Computed values

O-precovered Ru(0001) (0.25 ML, hcp sites, 2×2), surface Ru atom (bonded to O and 9 Ru, and to Cl of the adsorbate; 1.1 Å below the adsorbate-free surface's top heavy atom; one of 5 alike) beside reacted Cl2 (split into 2 × Cl (on Ru)), adsorbed at an areal density of 0.99/nm²
functional: r²SCAN on r²SCAN+rVV10 geometries
remark: other products may be lower
ground-state partial charge on Ru from Bader analysis: 0.33 e
Bader charge of Ru with the core hole (hole charge included): 0.01 e
initial-state ΔBE(Ru 3d5/2) range across like atoms (max − min): 0.09 eV